Calculated properties

LAK on r²SCAN geometries predicts that an O atom (bonded to 3 Ga and 1 Zn; 3.04 Å from the defect) at an O vacancy holding one H (charge -1; as H on metal; the missing O was bonded to 1 In and 3 Zn; nearest metals In at 1.6 Å, In at 1.8 Å, Zn at 2.0 Å, Zn at 3.6 Å and In at 3.9 Å) in amorphous InGaZnO4 (cooled at 270 K/ps) (remark: such values missed their lab check; a learned potential made the glass; metals trap two of the electrons, and in HSE06 such forms are almost never as stable as charge +1; includes a lasting rearrangement of the glass) has a quadrupole coupling C_Q of ¹⁷O of -3.25 MHz.